Computed values

crystal, space group, method, result
CsLaCdS3, Cmcm, r2SCAN+rVV10, "mh* along a 1.8 m_0; b-axis hole mass mh,b 3.0 m_0; hole effective mass along c 8.4 m_0"
CaIrVO6, C2/c, DFT-r2SCAN, "b-axis hole mass mh,b 2.7 m_0; m*h (30° off [101]) 5.9 m_0; m*h (9° off [10−1]) 13 m_0"
Y2GeI2, R-3m, r2SCAN+rVV10, m* of holes parallel to the (001) plane 0.64 m_0; hole effective mass along c 9.1 m_0
K2MoCl4F2, P-1, r2SCAN+U, mh at 18° to the (100) plane normal 11 m_0